Computed values

Calculations on a free-standing (-101) slab of monoclinic (P21/c) Hf0.5Zr0.5O2 with 16 cation layers (Hf and Zr alternating from plane to plane, clean and uncapped) with r2SCAN+rVV10 (remark: not checked against measurements; the k-mesh can miss a band edge) yield an average ionization potential of the two surfaces of 6.89 eV, an electron affinity averaged over both surfaces of 2.59 eV and a computed energy gap (counting any surface states) of 4.3 eV.

With one-shot HSE06 on r2SCAN+rVV10 orbitals and geometries, we obtain for an unsupported (011) nanosheet comprising 8 cationic layers of orthorhombic Pca21-ZrO2 (P ∥ c, 1 HF(ads) per face, 38 Å² cell) (remark: not checked against measurements; it may have no barrier to the lower form; sensitive to the arrangement of H; only metastable; the k-mesh can miss a band edge) an ionisation potential at the positive polar surface of 7.31 eV, an ionization energy (IE) at the face with negative polarization charge of 9.11 eV, an electron affinity of the positive polar surface of 2.70 eV, an electron affinity χ of the negatively poled surface of 4.50 eV and a computed energy gap (counting any surface states) of 4.6 eV.